{"compound": "B₄P₃N", "space_group": "P-43m, no. 215", "method": "GGA-PBE", "average electron effective mass [mₑ]": 0.47}